Simulation summary

1. NiIrGa (C2/m): r²SCAN DOS(E_F) 0.45 per eV per atom
2. NiSbAs (P2/m), 121Sb Mössbauer spectrum: r²SCAN isomeric shift of Sb referred to InSb -0.71 mm/s, Sb quadrupole coupling constant -5.29 mm/s, electric field gradient (EFG) V_zz at antimony nuclei 12.1 ×10²¹ V/m², (V_xx − V_yy)/V_zz at the Sb site 0.83
3. Sc₃Mg₃IrGe₂ (P6̄2m): r²SCAN enthalpy of formation -0.70 eV atom⁻¹
4. K₆InP₃ (P1): r²SCAN+rVV10 enthalpy of formation -0.49 eV atom⁻¹
5. TiNi₉Sb₂ (P4/mmm): r²SCAN absorptive part of the interband relative permittivity at 3 eV 14, absorptive part of the interband relative permittivity at 5 eV 8.1
6. C14H14O3 (P-1): HSE calculated band gap 2.84 eV
7. Li₆AgBr₈ (Fm3̄m): r²SCAN atomic volume 22.1 Å^3/atom
8. C₁₀H₁₁N₃O₂ (P1̄): r²SCAN+rVV10 formation energy relative to the convex hull 362 meV per atom, cohesive energy per atom 4.76 eV atom⁻¹, density 1.42 g/cm^3
9. HfCu₄Zn₅ (P4/mmm): r²SCAN plasma energy ħω_p 6.84 eV, rms band velocity at the Fermi level 8.26 ×10⁵ m/s, electrical resistivity times electron MFP 9.00 ×10⁻¹⁶ Ω m², minimum plasma frequency 5.98 eV, largest principal plasma frequency 7.22 eV, ρ × λ (best axis) 7.91 ×10⁻¹⁶ Ω m²
10. VMn₂Ir (Fm3̄m): r²SCAN real permittivity ε′ at 633 nm 21, ε_2 at 633 nm 27
11. ordered Hf₀.₅Ti₀.₅Si₂ (Amm2): r²SCAN plasma energy ħω_p 2.86 eV, rms band velocity at the Fermi level 5.06 ×10⁵ m/s, electrical resistivity times electron MFP 31.5 ×10⁻¹⁶ Ω m², minimum plasma frequency 1.97 eV, largest principal plasma frequency 3.49 eV, ρ × λ (best axis) 21.7 ×10⁻¹⁶ Ω m²
12. CrTiO4 (P2/c): r²SCAN+U bulk modulus K 240 GPa
13. Y₆RuSn₂ (P6̄2m): r²SCAN saturation magnetization 0.048 T, electron spin polarisation at ε_F 0.0 %
14. CaNi₄B₄ (P4₂/n): r²SCAN elastic constant C11 274 GPa, elastic constant C12 118 GPa, elastic constant C13 138 GPa, elastic constant C33 379 GPa, elastic constant C44 76.9 GPa, elastic constant C66 80.2 GPa
15. RbC4O2N2H3S (C2/m): r²SCAN + spin-orbit coupling valence-band spin splitting 0.00 meV, valence-band spin-splitting coefficient α 0.00 eV Å, magnitude of the conduction-band spin splitting 0.00 meV, spin-splitting coefficient α_CB 0.00 eV Å
16. Ba₂Pd₄CuSn₃ (P4̄m2): r²SCAN magnitude of C_Q(Cu) 11.2 MHz, highest Cu NQR frequency 5.59 MHz